Computed values

rSCAN predicts that the (100) surface of LaCu2Si2 [I4/mmm] (4.1 Å film) has a WF of 3.84 eV.

DFT-LDA gives neutral V<sub>Ge</sub> (site 1 of 3) in Ge<sub>3</sub>Si<sub>5</sub> [Cm] (32 atoms/cell) a theoretical HOMO-LUMO energy gap ΔE<sub>HL</sub> of 0.000 eV.

r2SCAN meta-GGA gives the (11-20) face of Al<sub>2</sub>CO [P-6m2] (6.9 Å slab) a theoretical E<sub>g</sub> (direct) of 2.960 eV.

DFT-LDA predicts that neutral Si<sub>Ti</sub> in TiSi [Cmmm] (32-site supercell, μ_Si at the Si-rich limit) (remark: doubtful: it includes the strain energy of another functional's geometry) has a formation energy of 0.24 eV.

Experiment gives Ni (Fm-3m) a mean surface energy of 2.385 J/m² (high temperature, printed temperature unit doubtful). DFT-LDA gives the (0 0 1) face of Ni [Fm-3m] (5.3 Å slab) (remark: doubtful: it includes the strain energy of another functional's geometry) a specific surface energy of 3.09 J m⁻².

optB88-vdW gives Na<sub>Hf</sub> in HfZrCN [P3m1] (sublattice concentration 1/9) a density of states N(E) averaged over approximately E<sub>F</sub> ± 0.4 eV of 0.303 states/eV per atom.

LAK gives Bi<sub>Nb</sub> in TaNbW<sub>2</sub>C<sub>4</sub> [P3m1] (sublattice concentration 1/4) (remark: doubtful: it includes the strain energy of another functional's geometry) an energy of substitution of 8.20 eV.

DFT-LDA predicts that neutral V<sub>Mo</sub> (site 1 of 4) in Mo<sub>4</sub>SSe<sub>7</sub> [P3m1] (36-atom cell, chemical potentials of the pure elements) (remark: doubtful: it includes the strain energy of another functional's geometry) has a formation energy of 5.47 eV.

DFT (PBEsol) gives neutral V<sub>O</sub> (site 2 of 4) in K<sub>3</sub>Ta<sub>2</sub>NbO<sub>9</sub> [P4/mmm] (30-atom cell, chemical potentials of the pure elements) a formation energy of 5.59 eV.

WC gives SnSiO<sub>4</sub> [C222<sub>1</sub>] a theoretical largest energy gap near the Fermi level of 3.143 eV and a theoretical HOMO-LUMO energy gap ΔE<sub>HL</sub> of 3.143 eV.

DFT (PBE) predicts that neutral N<sub>i</sub> in L12 ScAl<sub>3</sub> [Pm-3m] (32-site supercell, μ_Sc at the Sc-rich limit) (remark: doubtful: it includes the strain energy of another functional's geometry) has a formation energy of -0.40 eV.

r²SCAN+rVV10 gives Ga<sub>6</sub>TeSe<sub>3</sub>S<sub>2</sub> [Cm] a harmonic average of the effective mass of holes over crystal directions of 0.309 m₀.

DFT (PBE) gives the (0 1 0) face of BaSeS [Cc] (4.9 Å slab) a ⟨d<sub>NN</sub>⟩ of 2.523 Å, a film thickness (nucleus to nucleus) of 3.711 Å and a smallest interatomic separation of 2.265 Å.

DFT (PBE) predicts that a (001) film of NiSi (~8 Å thick, outermost Ni replaced by Pd) has a WF of 4.56 eV.

DFT (PBEsol) predicts that InGaPSb [R3m] has a volume per atom of 27.1 Å^3/atom.

DFT (PBEsol) gives Pt [Fm-3m] (remark: doubtful) a density of states N(E) averaged over approximately E<sub>F</sub> ± 0.4 eV of 1.520 states/eV per atom.

DFT (PBE) gives neutral Si<sub>Ge</sub> in Si<sub>2</sub>GeO<sub>6</sub> [C2] (36 atoms/cell) a mean outward displacement of first-shell atoms from the defect site of -0.124 Å and a largest displacement of a host atom of 0.167 Å.

EAM (force field) gives the (0 1 0) face of AuAg [Pmmn] (8.1 Å slab) a specific surface energy of 1.03 J m⁻².

optB88-vdW gives the (11-20) surface of Ga2NP [R3m] (7.1 Å film) an ionisation energy of 5.54 eV.

DFT (PBEsol) gives the (110) surface of Ti2MoAl [Fm-3m] (4.4 Å film) a density of states N(E) averaged over approximately E<sub>F</sub> ± 0.2 eV of 1.584 states/eV per atom.

DFT-LDA gives the (1 0 0) face of ScInO<sub>3</sub> [C2/m] (17.3 Å slab) an electron affinity of 4.87 eV.

HSE06 hybrid DFT predicts that a sheet of GeSb<sub>2</sub>Se<sub>2</sub>Te<sub>2</sub> [R3m] (thickness of 2 layers) (remark: doubtful: the step to a band edge, which was taken from another method's bands, may not hold here) has a theoretical E<sub>g</sub> of 0.00 eV.

PBE+D3(BJ) gives MoSTe [R3m] a theoretical E<sub>g</sub> of 0.36 eV.

DFT (PBE) gives the (110) surface of α-Sn [Fd-3m] (11.5 Å film, hydrogen-capped) an ionisation energy of 4.45 eV.